{"compound": "boron monoselenide", "space_group": "R3m", "method": "r²SCAN+rVV10", "energy of formation [eV/atom]": -0.21}
{"compound": "TaGaCaSrO₆", "space_group": "Pc", "method": "r²SCAN", "net moment [μB/atom]": 0.00}
{"compound": "GaMnGe", "space_group": "P4/nmm", "method": "r²SCAN", "shear modulus [GPa]": 44, "Young's modulus [GPa]": 110}
{"compound": "Cs2Cu3InTe4", "space_group": "Ibam", "method": "HSE06", "calculated band gap [eV]": 1.52}
{"compound": "Ni2BeSi", "space_group": "Fm-3m", "system": "interstitial H", "method": "r²SCAN", "binding energy of one added H atom [eV]": -1.41, "volume that one added H atom takes up [Å³]": 3.8, "change of the cell's net moment with one H atom added [μB]": 0.00}
{"compound": "Zn₈MgCa₇O₁₆", "space_group": "Pmn2₁", "system": "ISPIN = 1", "method": "r²SCANh", "volume [Å³/atom]": 11.7}
{"compound": "SrBa₂As₂S₆", "space_group": "Cc", "method": "r²SCAN", "density-of-states mass of the electrons [mₑ]": 6.01, "density-of-states mass of the holes [mₑ]": 6.34, "electrons' least distance to the next band, among the states near their edge [eV]": 0.00, "electron mass in the lightest direction [mₑ]": 2.02, "electron mass in the heaviest direction [mₑ]": 2.92, "distance from the electrons' edge to the other spin's [eV]": 0.00}
{"compound": "Cu9O8(O2)", "space_group": "P-1", "method": "r²SCAN+U+rVV10", "energy of formation [eV/atom]": -0.71}
{"compound": "V₃AlCd₂Ag₂O₁₂", "space_group": "Cc", "method": "PBEsol", "calculated band gap [eV]": 1.94}
{"compound": "Sr8Al12AsO24I", "space_group": "P-43m", "system": "(211) surface", "method": "r²SCAN", "surface energy [J/m2]": 1.25}
{"compound": "Bi₃Rh₂Sr₃", "space_group": "Cmcm", "method": "r²SCAN+rVV10", "bulk modulus [GPa]": 56}
{"compound": "Mg₄SrBaN₄(01-12)", "space_group": "P-3m1", "method": "r²SCAN", "surface energy [J/m2]": 0.70}
{"compound": "Mg4Zn4Sn7As16", "space_group": "P-4", "method": "r²SCAN+rVV10", "energy of formation [eV/atom]": -0.20}
{"compound": "Sn₄InCo₃Cs", "space_group": "P6/mmm", "method": "a learned potential, on slabs that it relaxed and DFT didn't", "mean surface energy of the equilibrium shape, from slabs that a learned potential relaxed and DFT didn't [J/m²]": 0.58, "share of the equilibrium shape on its main form of face, from slabs that a learned potential relaxed and DFT didn't [%]": 49, "flatness of the equilibrium shape, from slabs that a learned potential relaxed and DFT didn't": 2.43, "elongation of the equilibrium shape, from slabs that a learned potential relaxed and DFT didn't": 1, "sphericity of the equilibrium shape, from slabs that a learned potential relaxed and DFT didn't": 0.82}
{"compound": "Ti₂ScSi₆(010)", "space_group": "Cmcm", "method": "the study of adsorption in HSE06+D4 (starting from r²SCAN's structures)", "adsorption energy of Cl by HSE06+D4 [eV]": -1.20, "adsorption energy of OH by HSE06+D4 [eV]": -0.61, "adsorption energy of Cl less that of OH by HSE06+D4 [eV]": -0.59}
{"compound": "Cu₃Pt₅Li(2-1-11)", "space_group": "P-31m", "method": "r²SCAN", "surface energy [J/m2]": 1.77}